Computed values

At the PBEsol on r2SCAN+rVV10 geometries level, an unsupported (001) nanosheet comprising 6 cationic layers of orthorhombic Pca21-Hf0.5Zr0.5O2 (polar axis c, Hf and Zr in alternate planes, with 2 NH3 taken up on each face per 26 Å² cell, faces named by its polarization as cut) (remark: not checked against measurements; the film left that phase as it relaxed, and what it became depends on the search; sensitive to the arrangement of H) shows a vacuum level at the polarization's positive face minus that at its negative face of -1.09 eV.
According to r2SCAN on r2SCAN+rVV10 geometries, an unsupported (101) nanosheet comprising 8 cationic layers of orthorhombic Pca21-HfO2 (polar axis c, with 2 × (O replaced by 2 F) on each face per 36 Å² cell) (remark: not checked against measurements; it may have no barrier to the lower form; only metastable) has a vacuum level at the polarization's positive face minus that at its negative face of -1.64 eV.